{"compound": "rhombohedral Zr2Mo3Mn", "space_group": "R-3m", "method": "r2SCAN", "nearest neighbours (Mo–Mo) [Å]": 2.63, "nearest neighbours (Mo–Mn) [Å]": 2.69, "nearest neighbours (Zr–Mn) [Å]": 3.09}
{"compound": "tetragonal Zr4GaP", "space_group": "P4/mcc", "method": "r2SCAN", "nearest neighbours (Ga–Ga) [Å]": 2.70, "nearest neighbours (P–P) [Å]": 2.70, "nearest neighbours (Zr–P) [Å]": 2.77}
{"compound": "Ti2Ta4W3", "space_group": "P-3m1", "method": "r2SCAN", "nearest neighbours (Ti–Ta) [Å]": 2.77, "nearest neighbours (Ti–W) [Å]": 2.77, "nearest neighbours (Ta–W) [Å]": 2.79}
{"compound": "rhombohedral K8H3Br4Cl", "space_group": "R-3m", "method": "r2SCAN+rVV10", "nearest neighbours (K–H) [Å]": 2.98, "nearest neighbours (K–Cl) [Å]": 3.07, "nearest neighbours (K–Br) [Å]": 3.17}
{"compound": "monoclinic Ta3NbW", "space_group": "C2/m", "method": "r2SCAN", "nearest neighbours (W–W) [Å]": 2.74, "nearest neighbours (Ta–Nb) [Å]": 2.79}
{"compound": "monoclinic Na6At5Cl", "space_group": "C2/m", "method": "r2SCAN+rVV10", "nearest neighbours (Na–Cl) [Å]": 2.95, "nearest neighbours (Na–At) [Å]": 3.21}
{"compound": "Cs2Ce2PaS6", "space_group": "C2/m", "method": "r2SCAN+rVV10", "nearest neighbours (Pa–S) [Å]": 2.74, "nearest neighbours (Ce–S) [Å]": 2.86, "nearest neighbours (Cs–S) [Å]": 3.52}
{"compound": "hexagonal Ca2Co12As7", "space_group": "P-6", "method": "r2SCAN", "nearest neighbours (Co–As) [Å]": 2.23, "nearest neighbours (Ca–As) [Å]": 2.90}